With r²SCAN on HSE06 geometries, we obtain for the As-Te pair (AsGa–TeAs) in zinc-blende gallium(III) arsenide (charge 0, spin 1/2, about C3v symmetry, nucleus: As with 3 As at 2.51 Å, part of the defect and with the most spin) a quadrupole coupling constant e²qQ/h of ⁷⁵As of -213 MHz and a ∫(ρ↑ − ρ↓) dV over the atom's Voronoi cell of 0.338 electrons.